Computed values

At the RPBE on rescaled rev-vdW-DF2 geometries level, O in place of one Ru atom 3.0 Å below the Ru(10-10) surface (O relaxes off the site) (remark: the same calculation in rev-vdW-DF2 missed its lab check on pure metals) shows a substitutional formation energy E_f (μ_O from gaseous H₂O minus H₂, μ_Ru from bulk solid Ru) of 3.98 eV and an E_segr from a like site at 4.6 Å depth to this site (negative if exothermic) of -0.02 eV.
At the transition-state theory on optB88-vdW//r²SCAN+rVV10 level, the reaction Mo(CO)6 → Mo(CO)5* + CO at a full inhibitor layer of pyridine (bound by pyridine → pyridine*; 0.9 per nm²) on amorphous Al₂O₃ with 7.2 OH per 100 Å² of surface (supercell area 1.11 nm², p_gas = 10 Pa) (remark: not checked against measurements; one patch of a glass that a learned potential made; the slab has a lower form; with estimated vibrations) shows an activation energy of the reaction from the adsorbed state, from the local Arrhenius slope at 250 °C of 1.05 eV, a log10 of the surface reaction rate constant relative to the adsorbed state, k in s⁻¹, T = 250 °C of 2.2, a log10 of the backward rate constant (s⁻¹) at 250 °C of 7.3 and a log10 γ (γ = reaction probability per collision) at 250 °C of -5.4.
At the r²SCAN+rVV10 level, the reaction Si-O + H2 → Si-H + H-O of one molecule with one Si-O bond in SiO₂ (amorphous) (lowest obtained in a survey of bonds of the same type) (remark: this method missed its lab check on reaction energies; a learned potential made the glass) shows an energy of reaction from the separated gas molecule and glass, negative when energetically favored of 0.27 eV.
At the DD-PBE0 level, N on O's site in amorphous InGaZnO4 of low density (5.24 g/cm³) (at an O site originally bonded to Ga at 1.86 Å, Ga at 1.90 Å, Zn at 2.03 Å, Zn at 2.27 Å) (remark: a learned potential made the glass; not checked against measurements, and a related check on crystals missed; a single hole may be bound too weakly; one site in one model; includes a lasting rearrangement of the glass) shows a correlation energy U of 0.30 eV.
At the RPBE//rev-vdW-DF2 level, the reaction TiCl4* + SiCl3* → TiCl3* + SiCl4* on Si-terminated C54-TiSi2(111) (remark: this method puts whole depositions too far uphill) shows a reaction energy with each species adsorbed separately of -0.17 eV.
According to ωB97X-D3(BJ), gaseous ZnCl2(SMe2) (name: dichloro(dimethyl sulfide)zinc) has a zinc–chlorine distance (centre to ligand) of 2.145 Å, a d(Zn–S) of 2.417 Å, an angle between two Zn–Cl bonds of 146 deg, a minimum Cl-Zn-S angle of 106 deg and a largest angle subtended at Zn by Cl and S of 107 deg.
At the PBEsol level, rutile-phase TiO₂ doped substitutionally with 1 Ga in place of Ti and interstitially with 1 H per 16 formula units (minimum-energy configuration among those examined, no residual stress, sp. gr. P1, rutile parent-cell axes (a ≤ b)) (remark: not checked against measurements; the rutile cell can't hold a distortion that may lower it) shows a unit cell parameter a of 4.565 Å, a b-axis length of 4.637 Å, a lattice parameter c of 2.944 Å, a V/f.u. of 31.16 Å³ and a largest absolute difference between a cell angle and 90° of 0.4 deg.
At the HSE06-D3(BJ)//r²SCAN+rVV10 with a ωB97M-V cluster correction level, the etch step (*Ge)(*Si)SiCl2 → the surface without it + SiCl2(g) (SiCl2 leaving; once the site has reacted with 1 HCl) on Si₀.₅Ge₀.₅(100) 2×1 with a single Cl bonded to each dimer atom (cell area 1.22 nm²) (remark: not checked against measurements; includes the strain of a crowded layer; one random arrangement of the alloy; the product is barely a minimum) shows a reaction energy excluding product desorption of 2.31 eV.